Calculated properties

Crystal  Symmetry  Case  Functional  Remark  Result
extra Y atom in organosilicate glass (SiCOH) with one methyl group to three Si  -  q = 0, average of the lowest-energy sites of the cells  DD-PBE0 on r2SCAN geometries  not checked against measurements; the glass is a bond-switching model  solution energy (against a free Y atom) -3.15 eV
OH-terminated amorphous InGaZnO4 (6.9 OH nm⁻²)  -  band of the torsion of OH bonded to Ga (mixed with the Ga-O stretch of O bonded to two Ga and two Zn; one mode per cell) at the reacting site before the step O-H* + O-ZnEt* → (O)2Zn* + C2H6 (earlier: ZnEt2 binds at O-H and loses Et as C2H6), in-plane cell area of 1.2 nm²  r2SCAN+rVV10  such values missed their lab check in r2SCAN+rVV10; one small patch, and a learned potential made the glass  harmonic wavenumber 496 cm-1; harmonic wavenumber with D in place of H 363 cm-1
chlorinated α-Al2O3(0001) carrying 5.1 terminal Cl and 5.1 μ-OH groups per nm²  -  reaction O-H* + BCl3 → O-BCl2* + HCl (first ligand exchange), in-plane supercell area of 1.37 nm²  transition-state theory on rev-vdW-DF2//r2SCAN+rVV10  r2SCAN+rVV10 missed its lab check on barriers  log10 of the rate constant of crossing the barrier in s⁻¹ (from the adsorbed state, 300 °C) -1.4; log10 of the rate constant of crossing the barrier in s⁻¹ (from the adsorbed state, 400 °C) 0.8
CH3OH* dissociation into CH3* and OH* on Ir(111) with 3.9 preadsorbed CO per nm²  -  in-plane cell area 1.03 nm²  rev-vdW-DF2  this method missed its lab check on clean surfaces' barriers  activation barrier from the adsorbed reactant 1.98 eV; reverse activation barrier from the separately adsorbed products 1.87 eV; energy of the transition state relative to the gas-phase reactant 1.39 eV; energy of the transition state less that on the clean surface, both relative to the gas -0.05 eV
short-circuited Mo(110)/ZrO2(001)/Mo(110) capacitor with a polar Pca2_1 film  -  8 cation planes thick, bcc Mo strained to fit the film, abrupt single-domain model, polarization counted from cubic fluorite, with 1/2 O added for each outermost cation at its top interface, polarized away from the top interface  LDA on r2SCAN+rVV10 geometries  not checked against measurements  out-of-plane electric field in the film (negative if it opposes the polarization) 1.1 MV/cm
α-cristobalite SiO2(101) surface with 4.9 single silanols/nm²  -  etch step (*O)3SiCl + H2O(g) → (*O)2SiCl(OH) + *OH (H2O breaking the Si-O back bond), simulation cell of 1.63 nm²  HSE06-D3(BJ)//r2SCAN+rVV10  not checked against measurements  adsorption energy before reaction (negative if bound) -0.74 eV
beta-Ga2O3  -  pair made of the H interstitial and a Ga vacancy, Ga site with 4 O ligands, mean bond length 1.84 Å, net spin moment 1 μB when the charge is +1 and 2 μB when it is 0, metastable geometry at charge +1  DD-r2SCAN + one-dimensional multiphonon theory with HSE06 coupling  may be a broken-symmetry spin state; one charge is never the lowest (negative U); the spin is unsure; the carrier's state changes on the way, so the curve is extrapolated; from an extrapolated curve; other routes probably dominate; such values missed their lab check badly, and real capture can be far faster  direct multiphonon capture cross-section at 300 K (electron capture at charge +1) 2.2e-24 cm²
a shorted capacitor of wurtzite Ga0.67Sc0.33N (0001) between Rh-ended RhAl(001) electrodes  -  8 cation planes thick, ordered alloy with zigzag chains of the rarer cation, CsCl-type RhAl strained to fit the film, abrupt single-domain model  r2SCAN+rVV10  the same calculation in HSE06 missed its lab check  electron barrier (interface that the polarization points away from) 2.25 eV; electron barrier (interface that the polarization points toward) 1.75 eV; hole barrier (interface that the polarization points away from) 1.22 eV; hole barrier (interface that the polarization points toward) 1.71 eV
hexagonal GaN  -  pair made of a N interstitial and Ga-site Sc, charge +2, spin 1/2, about Cs symmetry, nucleus: Ga with 4 N at 1.94 to 1.96 Å, 3.57 Å from the atom with the most spin  DFT-HSE06  the isotropic part lacks core polarization  isotropic ⁶⁹Ga hyperfine coupling a -6.11 MHz; axial ⁶⁹Ga hyperfine coupling b (A∥ = a + 2b) -0.29 MHz
bare Ru(0001)  -  ordered monolayer of the carboxylic acid C8H8O2 (R-COOH → RCOO* + ½ H2, R = benzyl), 4.54 molecules per nm², 2 per cell  rev-vdW-DF2  -  mean number of bonds to the surface 2 per molecule; mean bond length from the molecule's O to the surface's Ru 2.09 Å
4H-SiC(0001), with one H on each top Si atom, after replacing 6.1 H per nm² by Cl  -  reaction H(surface) + 1/2 Cl2(g) → Cl(surface) + 1/2 H2(g), 0.98 nm² cell  HSE06//r2SCAN+rVV10  r2SCAN+rVV10 missed its lab check on metals; on the hexagonally stacked one of this polytype's two terraces  mean reaction energy (from zero up to this coverage) -1.57 eV
(0001)-oriented β-Si3N4 covered by NH2 and NH species at respective areal densities of 6.0 and 6.0 per nm²  -  etch step (*N)2(*NH)Si(SH) + HF(g) → (*N)2(*NH)SiF + H2S(g) (HF replacing SH), simulation cell of 1.50 nm²  rev-vdW-DF2//r2SCAN+rVV10  not checked against measurements  adsorption energy before reaction (negative if bound) -0.69 eV
4H-SiC (P63mc) doped with cadmium to 3.0×10²¹ cm⁻³ (6.25% of the carbon sites)  -  neutral dopant in a periodic supercell, hexagonal site with 4 Si neighbors, undoped r2SCAN lattice parameters, 3m site symmetry, without SOC  TASK on r2SCAN geometries  not checked against measurements; the structure may be peculiar to so small a cell; another form is close in energy, and other methods may prefer it  calculated mean energy of the third-lowest impurity band in the gap (above the valence band edge) 3.16 eV; calculated bottom of the third-lowest impurity band in the gap (above the valence band edge) 2.75 eV; calculated top of the third-lowest impurity band in the gap (above the valence band edge) 3.82 eV; filling of the third-lowest impurity band in the gap 0.0 %; share on Cd of the third-lowest impurity band in the gap 28 %; share on Cd's neighbors of the third-lowest impurity band in the gap 27 %
amorphous In-Ga-Zn-O (In:Ga:Zn = 3:2:1)  -  O atom (bonded to 1 In and 2 Ga; 3.44 Å from the defect) at interstitial H (charge +1; as a hydroxyl; nearest metals In at 2.5 Å, Zn at 2.5 Å, Zn at 2.8 Å, In at 2.9 Å and In at 3.0 Å)  DFT-r2SCAN  not checked against measurements; a learned potential made the glass; without the cell's charged background, about 0.2 eV higher per unit of positive charge; with the core hole its sign may differ  initial-state O 1s binding-energy shift (relative to its element's mean in the defect-free film) 0.08 eV; initial-state O 1s binding-energy shift (relative to the same atom without the defect) 0.00 eV
VN (vanadium nitride)  P-6m2  Zn diffusion by exchange with a vacancy, substituting for V, as a complex with a vacant V site  optB86b-vdW on r2SCAN geometries  not checked against measurements; a structure wasn't relaxed in its final electronic state; activation energies built on it missed their lab check  migration barrier (within the (001) plane) 2.68 eV; upper bound on the migration barrier (in all three dimensions) 3.09 eV; top of the highest hop in which the guest moves (above the lowest guest-vacancy pair) 1.07 eV
amorphous In-Ga-Zn-O (In:Ga:Zn = 2:3:1)  -  Zn atom (bonded to 4 O at 1.90 to 2.14 Å), defect-free quenched configuration #5  LAK on r2SCAN geometries  such values missed their lab check; a learned potential made the glass  quadrupole coupling C_Q of ⁶⁷Zn -32.8 MHz
a-In-Ga-O (cation ratio In:Ga = 2:1)  -  O atom (bonded to 2 In and 1 Ga; 2.58 Å from the defect) at two interstitial H from a split H2 (charge 0; as one H on metal and a hydroxyl; the metals nearest to either H are In at 1.8 Å, Ga at 2.6 Å, In at 2.7 Å, In at 2.7 Å and In at 2.8 Å)  LAK on r2SCAN geometries  such values missed their lab check; a learned potential made the glass  quadrupole coupling C_Q of ¹⁷O 4.14 MHz
C-type Y2O3  -  pair made of O-site N and O-site F, charge +1, spin 1/2, about C1 symmetry, nucleus: F with 4 Y at 2.33 to 2.53 Å, part of the defect, 2.96 Å from the atom with the most spin  r2SCAN on HSE06 geometries  -  net spin on the atom (in its Voronoi cell) 0.000 electrons
(2×1)-reconstructed Si(100) surface with each dimer atom capped by a single H  -  band of the C-C stretch of CH3 bonded to C (mixed with the rock of CH3 bonded to C; bend of CH bonded to two C and Ru; the lower in wavenumber of 2 such; one mode per cell) at the reacting site after the step Si-H* + Ru(EtCp)(dmpd) → Si-Ru(EtCp)* + Hdmpd (dmpd = 2,4-dimethylpentadienyl), in-plane cell area of 1.2 nm²  r2SCAN+rVV10  not checked against measurements; the product may have lower forms  infrared intensity (per cell, field normal to the surface) 0.0 km/mol
a shorted capacitor of polar (Pca21) Hf0.5Zr0.5O2 (001) between W(110) electrodes  -  8 cation planes thick, ordered alloy, bcc W strained to fit the film, abrupt single-domain model, polarization counted from cubic fluorite, with 1/2 O removed for each outermost cation at its top interface, polarized away from the top interface  LDA on r2SCAN+rVV10 geometries  not checked against measurements  out-of-plane electric field in the film (negative if it opposes the polarization) 2.7 MV/cm
AlN(0001) with 0.75 F per top-layer Al atom  -  surface Al atom (bonded to 3 N and F; 1.8 Å below the adsorbate-free surface's top heavy atom) beside intact adsorbed HF, adsorption density 1.00 nm⁻²  r2SCAN+rVV10  the slab has an unscreened polarization field; partly dissociated, with a bond stretched by over 18%; a bond of the surface opens  shortest bond length Al-N 1.86 Å; longest bond length Al-N 1.94 Å; bond length Al-F 1.91 Å
bare GaAs(110) surface  -  band of the umbrella of CH3 bonded to Si (3 modes per cell) at the reacting site after the step SiMe3(NMe2) → SiMe3* + NMe2*, in-plane cell area of 1.4 nm²  DFT-PBEsol  the product may have lower forms  harmonic wavenumber (intensity-weighted mean) 1182 cm-1
a-In-Ga-O (cation ratio In:Ga = 1:1)  -  In atom (with a share of the trapped electrons; neighbours O at 2.10, 2.18, 2.29, 2.35 and 2.39 Å; nearest metal In at 2.79 Å; 2.73 Å from the defect) at interstitial H (charge -1; as a hydroxyl; nearest metals Ga at 2.3 Å, Ga at 2.6 Å, In at 2.6 Å, Ga at 2.7 Å and In at 2.7 Å)  HSE06 on r2SCAN geometries  such values missed their lab check, which had only other elements; a learned potential made the glass; metals trap two of the electrons, and in HSE06 such forms are almost never as stable as charge +1; includes a lasting rearrangement of the glass  quadrupole coupling C_Q of ¹¹⁵In -364 MHz; field-gradient asymmetry η 0.42
Zn2SnO4  P4122  Ir on Zn's site, on the 4a site with 6 O neighbours at a mean 2.13 Å  DFT-HSE06  -  zero phonon line (electron capture at charge +2) 1.86 eV; relaxation energy (electron capture at charge +2) 0.78 eV; mean phonon energy (electron capture at charge +2) 69 meV; lower bound on the Huang Rhys factor (electron capture at charge +2) 11.3; classical barrier to nonradiative capture (electron capture at charge +2) 0.37 eV; emission peak if radiative (electron capture at charge +2) 1.07 eV